Calculated properties

Crystal; Symmetry; System; Theory; Remark; p-orbital spin population in the atom's PAW sphere [electrons]
alpha-aluminum(III) oxide; -; gallium on the aluminum site adjacent to nitrogen on the oxygen site, charge 0, spin 1/2, about C1 symmetry, nucleus: N with 1 Ga at 1.89 Å and 3 Al at 1.89 to 2.03 Å, part of the defect and with the most spin; HSE06; -; 0.529
cubic diindium trioxide; -; rhodium on the indium site, charge +2, spin 1, on the In site with 6 O at a mean 2.18 Å, about Ci symmetry, nucleus: O with 1 Rh at 1.87 Å and 3 In at 2.28 to 2.45 Å, 1.87 Å from the atom with the most spin, mean of 2 alike; HSE06; -; 0.256
monoclinic zirconium(IV) oxide; P21/c, No. 14; gallium on the zirconium site adjacent to nitrogen on the oxygen site, charge +1, spin 1/2, on the O site with 3 Zr at a mean 2.09 Å, about C1 symmetry, nucleus: O with 1 N at 1.38 Å and 3 Zr at 2.18 to 2.38 Å, 1.38 Å from the atom with the most spin; HSE06; this charge is never the stable one; 0.110
monoclinic HfO2; P21/c; Tc on Hf's site, charge -1, spin 1, about C1 symmetry, nucleus: O with 2 Hf at 2.03 to 2.10 Å and 1 Tc at 2.09 Å, 2.09 Å from the atom with the most spin; HSE06; -; 0.012
wurtzite aluminium nitride; P63mc, No. 186; hafnium on the aluminum site adjacent to silicon on the aluminum site, charge -1, spin 1/2, about Cs symmetry, nucleus: N with 1 Si at 1.87 Å and 3 Al at 1.90 to 1.92 Å, 3.95 Å from the atom with the most spin, mean of 2 alike; HSE06; -; 0.012
hafnium(IV) silicate; I41/amd, No. 141; aluminum on the silicon site adjacent to interstitial hydrogen, charge -1, spin 1/2, about C1 symmetry, nucleus: O with 1 Al at 1.75 Å, 1 H at 1.90 Å and 2 Hf at 2.04 to 2.20 Å, 1.9 Å from the atom with the most spin; HSE06; this charge is never the stable one; 0.098
hexagonal lanthanum sesquioxide; P-3m1, No. 164; germanium on the lanthanum site adjacent to an oxygen-site vacancy, charge 0, spin 1/2, on the O site with 4 La at a mean 2.39 Å, about Cs symmetry, nucleus: O with 5 La at 2.40 to 2.85 Å, 3.19 Å from the atom with the most spin; HSE06; this charge is never the stable one; 0.016
hafnium zirconate; Pc, No. 7; lanthanum on the hafnium site adjacent to an oxygen-site vacancy, polar orthorhombic phase, Hf and Zr in alternate (001) planes, charge +2, spin 1/2, on the O site with 2 Hf and 1 Zr at a mean 2.11 Å, about C1 symmetry, nucleus: O with 2 Hf at 2.05 to 2.12 Å and 1 Zr at 2.16 Å, 2.68 Å from the atom with the most spin; HSE06; the defect's images may have set the spin's place; 0.037
α-quartz silicon(IV) oxide; P3221, No. 154; magnesium on the silicon site adjacent to magnesium on the silicon site, charge -1, spin 1/2, about C1 symmetry, nucleus: O with 1 O at 1.32 Å and 1 Mg at 2.25 Å, part of the defect and with the most spin; HSE06; -; 0.578
α-quartz germanium(IV) oxide; P3121, No. 152; hafnium on the germanium site adjacent to phosphorus on the germanium site, charge 0, spin 1/2, about C1 symmetry, nucleus: O with 1 P at 1.53 Å and 1 Hf at 2.23 Å, 2.63 Å from the atom with the most spin; HSE06; this charge is never the stable one; 0.050
β-gallium sesquioxide; -; oxygen divacancy, charge +1, spin 1/2, on the O site with 3 Ga at a mean 1.91 Å and the O site with 3 Ga at a mean 1.87 Å, about C1 symmetry, nucleus: O with 3 Ga at 1.85 to 1.95 Å, 1.9 Å from the atom with the most spin; HSE06; this charge is never the stable one; 0.027
disilicon dinitride oxide; Cmc21, No. 36; manganese on the silicon site, charge -2, spin 5/2, about C1 symmetry, nucleus: O with 1 Si at 1.56 Å and 1 Mn at 1.92 Å, 1.92 Å from the atom with the most spin; HSE06; -; 0.038
wurtzite gallium mononitride; P63mc, No. 186; beryllium on the gallium site adjacent to a nitrogen-site vacancy, charge +1, spin 1/2, about C3v symmetry, nucleus: N with 4 Ga at 1.91 to 1.97 Å, 1.91 Å from the atom with the most spin, mean of 3 alike; HSE06; this charge is never the stable one; 0.025